Computed values

When BiSb3Nb4O16 in P1 is calculated with r²SCAN, the volume per atom is 14.0 A^3/atom.